DFT results

compound	case	method	remark	bond length d_Si–Cl in the product for the bond formed in the reaction [Å]
β-Si3N4(0001) slab capped with 6.0 NH2/nm² and 6.0 NH/nm²	etch step (*N)2(*NH)Si(SH) + HCl(g) → (*N)2(*NH)SiCl + H2S(g) (HCl replacing SH), 1.50 nm² cell	r2SCAN+rVV10	-	2.10
Cl-terminated Si0.5Ge0.5(100)-(2×1) with one Cl per dimer atom	etch step (*Si)SiCl3 → *SiCl + SiCl2(g) (SiCl2 leaving; once the site has reacted with 2 Cl2), at the Si that starts bonded to Cl at 2.05, Cl at 2.05, Cl at 2.06 and Si at 2.46 Å, whose 2.06 Å bond breaks, whose 2.46 Å bond breaks, 1.22 nm² cell	r2SCAN+rVV10	includes the strain of a crowded layer; may include the relief of strain in an etched pit; one random arrangement of the alloy	2.10